Ca$_{2}$InS$_{3}$ (space group I4/mmm)
functional: r2SCAN+rVV10
magnetic moment: 0.00 μB/atom

defect chalcopyrite CdIn2Te4 (space group I-4)
functional: r2SCAN+rVV10
magnetic moment: 0.00 μB/atom

pyrite-type zinc diselenide (space group Pa$\bar{3}$)
functional: r2SCAN+rVV10
magnetic moment: 0.00 μB/atom

LaInSiS$_{4}$ (space group P2$_{1}$)
functional: r2SCAN
magnetic moment: 0.00 μB/atom

Rb2BiF5 (space group P4mm)
functional: r2SCAN
magnetic moment: 0.00 μB/atom

Th$_{2}$Se$_{5}$ (space group P4$_{2}$/nmc)
functional: rev-vdW-DF2
magnetic moment: 0.00 μB/atom

SrHg3Ge (space group I4mm)
functional: r2SCAN
magnetic moment: 0.00 μB/atom

stannous iodide (space group P$\bar{3}$m1)
functional: r2SCAN+rVV10
magnetic moment: 0.00 μB/atom

Mo$_{2}$In$_{9}$S$_{4}$ (space group P$\bar{3}$m1)
functional: r2SCAN+rVV10
magnetic moment: 0.00 μB/atom

Mg6IrGe2H6 (space group I4/mmm)
functional: r2SCAN
magnetic moment: 0.00 μB/atom

CsAu2Tl (space group R-3m)
functional: r2SCAN+rVV10
magnetic moment: 0.00 μB/atom

Na$_{6}$YBi$_{3}$ (space group Immm)
functional: r2SCAN+rVV10
magnetic moment: 0.00 μB/atom

SrAl$_{6}$Si$_{4}$ (space group R$\bar{3}$c)
functional: PBEsol
magnetic moment: 0.00 μB/atom

LiMg$_{2}$Cd (space group Fm$\bar{3}$m)
functional: r2SCAN
magnetic moment: 0.00 μB/atom

SrCa$_{2}$CdO$_{4}$ (space group Cmmm)
functional: r2SCAN
magnetic moment: 0.00 μB/atom

SrCu$_{2}$SiSe$_{4}$ (space group I222)
functional: r2SCAN
magnetic moment: 0.00 μB/atom

Hg$_{5}$As$_{2}$I$_{4}$ (space group I$\bar{4}$)
functional: r2SCAN+rVV10
magnetic moment: 0.00 μB/atom

Li$_{2}$Pd (space group P$\bar{3}$m1)
functional: r2SCAN
magnetic moment: 0.00 μB/atom

Sr$_{2}$Au$_{2}$GeSi (space group P$\bar{6}$m2)
functional: r2SCAN
magnetic moment: 0.11 μB/atom

Pd$_{3}$In (space group P4/mmm)
functional: LDA
magnetic moment: 0.00 μB/atom

BaMgRh$_{2}$H$_{4}$ (space group P4/mmm)
functional: r2SCAN+rVV10
magnetic moment: 0.00 μB/atom

MoMn$_{2}$B (space group Cmcm)
functional: r2SCAN
magnetic moment: 0.00 μB/atom

YBi2O4I (space group P4/mmm)
functional: r2SCAN+D4
magnetic moment: 0.00 μB/atom

LiGaSiTe$_{4}$ (space group I$\bar{4}$)
functional: r2SCAN+rVV10
magnetic moment: 0.00 μB/atom

LiBeN (space group P2$_{1}$/c)
functional: r2SCAN
magnetic moment: 0.00 μB/atom

Ba2CoS3 (space group Pnma)
functional: r2SCAN
magnetic moment: 0.00 μB/atom

Ac$_{2}$PtHg$_{4}$In$_{4}$ (space group P4/mmm)
functional: r2SCAN
magnetic moment: 0.00 μB/atom

Li$_{5}$InO$_{4}$ (space group C2/m)
functional: r2SCAN+rVV10
magnetic moment: 0.00 μB/atom

GeSiH (space group P$\bar{3}$m1)
functional: r2SCAN+rVV10
magnetic moment: 0.00 μB/atom

Ge$_{5}$Te$_{4}$I$_{2}$ (space group Cm)
functional: optB88-vdW
magnetic moment: 0.00 μB/atom

Co$_{2}$Sn$_{3}$Te$_{3}$ (space group R$\bar{3}$)
functional: r2SCAN
magnetic moment: 0.00 μB/atom

W2MoMnB4 (space group Pmm2)
functional: r2SCAN
magnetic moment: 0.33 μB/atom